{"formula": "alpha-GaN", "case": "calcium–fluorine complex (CaGa–FN), charge 0, spin 1/2, about C1 symmetry, nucleus: N with 4 Ga at 1.95 to 1.96 Å, 1.96 Å from the atom with the most spin", "xc": "PBEsol on HSE06 geometries", "remark": "this charge is never the stable one", "isotropic ¹⁴N hfcc [MHz]": 19.5, "nitrogen-14 anisotropic hyperfine parameter (A∥ − a)/2 [MHz]": 2.07, "CQ(¹⁴N) [MHz]": 0.08, "spin-up minus spin-down electron count in the atom's Voronoi cell [electrons]": 0.047}
{"formula": "cubic BN", "case": "beryllium–hydrogen complex (Be_B–H_i), charge -1, spin 1/2, about C3v symmetry, nucleus: N with 3 B at 1.52 Å and 1 Be at 1.64 Å, 3.13 Å from the atom with the most spin", "xc": "r2SCAN on HSE06 geometries", "remark": "this charge is never the stable one; in a test radical the isotropic part was over 25% off the all-electron value", "isotropic ¹⁴N hfcc [MHz]": 8.74, "nitrogen-14 anisotropic hyperfine parameter (A∥ − a)/2 [MHz]": 0.60}
{"formula": "wurtzite AlN", "sg": "P63mc", "case": "Zn on Al's site next to a vacancy of Al, charge -1, spin 3/2, about Cs symmetry, nucleus: N with 2 Al at 1.83 to 1.84 Å and 1 Zn at 1.97 Å, with the most spin", "xc": "PBEsol on HSE06 geometries", "isotropic ¹⁴N hfcc [MHz]": 7.80, "nitrogen-14 anisotropic hyperfine parameter (A∥ − a)/2 [MHz]": 9.87, "CQ(¹⁴N) [MHz]": 4.21, "spin-up minus spin-down electron count in the atom's Voronoi cell [electrons]": 0.703}